Calculated properties

DFT (r2SCAN) run on HfZrCSb in P6₃mc, #186, Sbᵢ×, 32-atom cell finished: D(E) averaged from about 0.4 eV below to about 0.4 eV above EF = 0.398 states/eV per atom
DFT (r2SCAN) run on V₃SnO₈ (vanadium tin oxide) in P2, #3, Bi_{V} (site 2 of 3), 1 in 6 finished: D(E) averaged from about 0.4 eV below to about 0.4 eV above EF = 0.175 states/eV per atom, near-EF spin polarization = 88.21 %, M_tot per cell = 4 Bohr magnetons, largest atomic spin magnetic moment = 1.438 Bohr magnetons
DFT (PBEsol) run on Sr3NbAl2O9 in P-3m1, neutral Sr-on-Al antisite, 45-atom cell finished: D(E) averaged from about 0.4 eV below to about 0.4 eV above EF = 0.370 states/eV per atom
DFT (PBEsol) run on Rh₇Si (rhodium silicide) in Pmm2, #25 finished: D(E) averaged from about 0.4 eV below to about 0.4 eV above EF = 1.255 states/eV per atom
hybrid DFT (HSE06) run on intermetallic ScIrCoIn in F-43m, #216, Y_{Sc}, 1 in 8 finished: D(E) averaged from about 0.4 eV below to about 0.4 eV above EF = 0.225 states/eV per atom
hybrid DFT (HSE06) run on intermetallic CrPd₉Ag₂ in P4/mmm, #123, Cu_{Pd} (site 1 of 4), 1 in 18 (remark: not the ground state) finished: D(E) averaged from about 0.4 eV below to about 0.4 eV above EF = 0.516 states/eV per atom, near-EF spin polarization = 45.28 %, M_tot per cell = 3.856 Bohr magnetons, largest atomic spin magnetic moment = 3.571 Bohr magnetons
r2SCAN-L run on Hf2Co3Si4 in P21/c finished: D(E) averaged from about 0.4 eV below to about 0.4 eV above EF = 0.467 states/eV per atom
MS-B86bl run on cubic Laves phase TaCr₂, Sc_{Ta}, 1 in 8 finished: D(E) averaged from about 0.4 eV below to about 0.4 eV above EF = 0.822 states/eV per atom
DFT (PBEsol) run on TaMoC₂ (tantalum molybdenum carbide) in P-6, #174 finished: D(E) averaged from about 0.4 eV below to about 0.4 eV above EF = 0.314 states/eV per atom
DFT (LDA) run on intermetallic Ir₂ZnAl in P4/mmm, #123 finished: D(E) averaged from about 0.4 eV below to about 0.4 eV above EF = 0.308 states/eV per atom
DFT (r2SCAN) run on HfTa5C6 in P-3m1, W substituting for Hf, 1 in 4 finished: D(E) averaged from about 0.4 eV below to about 0.4 eV above EF = 0.287 states/eV per atom
mBEEF run on omega-phase Ti, La_{Ti} (14-fold site), 11.1% La finished: D(E) averaged from about 0.4 eV below to about 0.4 eV above EF = 1.264 states/eV per atom